We ran DFT (PBEsol) on the (1 0 0) face of PtNiSi2 (Pmn2_1, no. 31) (3.5 Å thick layer) and found that its work function φ is 4.7 eV.